| Compound | Symmetry | System | Theory | Result |
|---|---|---|---|---|
| ordered W0.5Mo0.5Si2 (101) surface | P4/mmm | 5.9 Å slab | GGA-PBEsol | avg. NN distance r_NN 2.528 Å; vertical distance between the film's topmost and bottommost nuclei 4.643 Å; smallest interatomic separation 2.512 Å |
| HfGeSi4N8 | I-4 | - | GFN1-xTB (tight binding) | G_H 60.84 GPa; Hill Young's modulus E_H 163.3 GPa; highest Γ-point phonon frequency of the simulation cell 854.9 cm⁻¹; VRH Poisson's ratio 0.342; polycrystalline longitudinal sound velocity 7.126 km s⁻¹; shear sound speed (polycrystalline) 3.493 km s⁻¹ |
| WMo2 | Fmmm | (100) surface, 4.7 Å film | r²SCAN | mean density of states in a window of roughly ±0.2 eV centred on E_F 1.301 states/eV per atom |
| Cs2PbSnCl6 | P4/m | - | GGA-PBEsol | formation energy per atom -1.52 eV/atom |